Crystal & Space group & System & Theory & Remark & Result \\
\hline
tetragonal ScHfCoZn & P4mm, tetragonal & - & HSE06 & - & net magnetic moment μ 0.2 Bohr magnetons per atom \\
orthorhombic SrAuAg & Pnma, orthorhombic & - & PET-OMat-S (machine-learned potential) & - & formation energy per atom -0.6 eV/atom \\
trigonal Sc$_{6}$RuTe$_{2}$ & P31m, trigonal & substitutional Mo on the Sc site (11-fold site), sublattice concentration 1/18 & r2SCAN & - & DOS near E$_{F}$ (about ±0.4 eV) 0.767 states/eV per atom \\
(0 1 0)-oriented monoclinic Bi$_{5}$Sb$_{7}$ surface & Cm, monoclinic & 13.2 Å thick layer & r2SCAN & doubtful: the gap is so narrow that the bands may be crossed or inverted & computed lowest direct bandgap 0.444 eV \\